| crystal | case | method | remark | result |
|---|---|---|---|---|
| O interstitial (O_i) near the interface, o-Hf₀.₅Zr₀.₅O₂(100) on a-SiO₂ | 3.0 Å into the orthorhombic Hf0.5Zr0.5O2 from interface 2, bonded to 1 Hf + 2 Zr at charge +1, bonded to 1 Hf + 2 Zr at charge -2, Fermi level at the VBM of orthorhombic Hf0.5Zr0.5O2, against O2 molecules | r2SCAN | one site in one model; the defect moves or rebonds away from this site; not checked against measurements | formation energy (charge 0) 1.12 eV |
| a P vacancy near the interface of Al2O3 on In-terminated InP(001) | 2.0 Å into the InP from interface 1, the upper cation-terminated (001) face of InP against Al2O3, at a site bonded to 4 In, Fermi level at the VBM of InP, against black P | HISS | one site in one model; not checked against measurements | formation energy (charge +3) 0.46 eV; formation energy (charge +2) 1.19 eV |